DFT-r2SCAN predicts that Mn5Ru [Cmmm] has a bare plasma frequency ωpl of 2.81 eV, an rms band velocity at the Fermi level of 2.81 ×10⁵ m/s, a ρ0 × λ of 18.9 ×10⁻¹⁶ Ω m², a min. plasma freq. of 1.89 eV, a Drude plasma energy (maximum over directions) of 3.27 eV and a resistivity × MFP along the best axis of 14.1 ×10⁻¹⁶ Ω m². DFT-r2SCAN predicts that LaPd9Sn2 [P4/mmm] has a bandgap calculated with spin–orbit coupling (SOC) of 0.00 eV.